DFT results

The (10-10) surface of SrPt2Ge (space group P63/mmc) (7.5 Å film) was studied in r2SCAN meta-GGA, where its work function Φ equals 3.6 eV.

The (001) surface of Fe3Co2Pt4 (space group C2/m) (15.0 Å film) was studied in BEEF-vdW, where its work function Φ equals 4.5 eV.